compound	space group	case	method	remark	result
SnGe3Si2N8	Pm, no. 6	(010) plane strained biaxially by -0.5%	PBE	-	lattice parameter a 7.997 Å; unit-cell edge length b 3.103 Å; c 8.098 Å; crystal density 4.791 g/cm3; mean NN distance 1.807 Å; smallest first-neighbour distance of germanium 1.842 Å
Hf2ZrS6	R-3	+2% biaxial strain in the (0001) plane, other dimensions held	SevenNet-0+D3(BJ) (machine-learned potential)	without LO-TO splitting	top zone-centre optical mode 328 cm^-1